DFT results

formula & space group & case & method & remark & result \\
\hline
(100) tetragonal Nb5Ta4 surface & I4/mmm, #139 & 4.9 Å thick & DFT-PBEsol & - & E_surf 2.63 J m⁻² \\
orthorhombic MgS4ScTi & Imma, #74 & neutral missing Mg atom, 28-atom cell, μ_i = μ_i(pure element) & DFT-r2SCAN & - & ΔE_f 2.33 eV \\
tetragonal AsSc4Te3 & I4/mmm, #139 & substitutional I on the Te site (site 1 of 2), site fraction 1/12 & DFT-r2SCAN & - & electronic DOS in a window of about ±0.4 eV centered on the Fermi energy 0.632 states/eV per atom \\
trigonal Au3In3Pd2 & P31m, #157 & substitutional Cd on the Au site, site fraction 1/9 & DFT-PBEsol & doubtful & electronic DOS in a window of about ±0.4 eV centered on the Fermi energy 0.258 states/eV per atom \\
tetragonal AlCuGaLiSe4 & I-4, #82 & - & PET-MAD-S 1.6 (machine-learned potential) & - & ΔE_f -0.90 eV atom⁻¹ \\
tetragonal Ag3AlSn4Sr2 & P-4m2, #115 & neutral missing Ag atom (5-fold site), 30-atom simulation cell & DFT-r2SCAN & - & electronic DOS in a window of about ±0.4 eV centered on the Fermi energy 0.297 states/eV per atom \\
tetragonal AgLaY4 & P4/mmm, #123 & - & DFT-r2SCAN & - & atomic volume 31.0 Å³/atom \\
MgO & - & substitutional Lu on the Mg site, site fraction 1/27 & DFT-r2SCAN & - & lattice parameter a 4.248 Å; average distance from the impurity site to the 6 nearest atoms 2.182 Å; relative change in mean atomic volume 3.846 % \\
RuCo5Cu2 & P-6m2 & Mn substituting for Co (site 2 of 3), 20% Mn & DFT-PBEsol & doubtful & lattice parameter a 2.506 Å; unit-cell edge length c 16.27 Å; average distance from the impurity site to the 12 nearest atoms 2.459 Å; relative change in mean atomic volume -0.671 % \\
rhombohedral Cu6MnNi6Sc3 & R3, #146 & - & DFT-PBEsol & - & ΔE_f -0.20 eV atom⁻¹ \\
tetragonal Ba2PdSr2 & P4/mmm, #123 & - & HISS & - & electronic DOS in a window of about ±0.4 eV centered on the Fermi energy 0.675 states/eV per atom \\
delafossite CoO2Pd & R-3m, #166 & substitutional Si on the O site, site fraction 1/14 & DFT-HSE06 & - & substitution energy 5.37 eV \\
orthorhombic HKS & Pmc21, #26 & - & optB88-vdW & - & theoretical max. energy gap near E_F 2.922 eV; theoretical energy gap between occupied and unoccupied states 2.922 eV \\
LiNi2Si & Fm-3m & (110) surface, 5.8 Å film & DFT-PBEsol & - & electronic DOS in a window of about ±0.2 eV centered on the Fermi energy 0.520 states/eV per atom \\
(11-20) hexagonal GaN2PZr4 surface & P-6m2, #187 & 5.0 Å thick & DFT-r2SCAN & - & electronic DOS in a window of about ±0.2 eV centered on the Fermi energy 0.402 states/eV per atom \\
tetragonal GdNb2O8Y & I-4m2, #119 & - & DFT-r2SCAN & - & atomic volume 14.8 Å³/atom \\
zinc blende MgSe & F-43m, #216 & substitutional Bi on the Se site, site fraction 1/27 & r2SCAN+D4 & - & net μ_spin per cell 1 μ_B; maximum atom-resolved spin moment 0.323 μ_B \\
hexagonal YZr3 & P63/mmc, #194 & - & DFT-PBEsol & - & ΔE_f 0.06 eV atom⁻¹ \\
Mo2SSe2Te & - & 2D form & DFT (LDA) & doubtful & electron affinity χ 3.87 eV \\
monoclinic CrFe2Mn5Mo4 & C2/m, #12 & - & MGGAC & doubtful: the average over energy may be far from the value at the Fermi level itself, and can even change the other way & electronic DOS in a window of about ±0.4 eV centered on the Fermi energy 1.180 states/eV per atom \\
monoclinic Cd2MgTe4Zn & Cm, #8 & - & DFT-PBEsol & - & ΔE_f -0.48 eV atom⁻¹ \\
monoclinic GeS3Se5Sn3 & Pm, #6 & - & HSE06+D3(BJ) & - & theoretical max. energy gap near E_F 1.082 eV; theoretical energy gap between occupied and unoccupied states 1.082 eV \\
orthorhombic MnO8Sb2Sn & Cmmm, #65 & neutral Mn-on-Sb antisite defect, 24-atom simulation cell & DFT-r2SCAN & not the ground state & mean radial shift ⟨Δr⟩ of the defect's first neighbours (negative if inward) 0.006 Å; maximum atomic displacement in the host lattice 0.123 Å \\
FrAuSe & Cmcm & (100) surface, 10.9 Å film & r2SCAN+D4 & - & E_surf 0.22 J m⁻² \\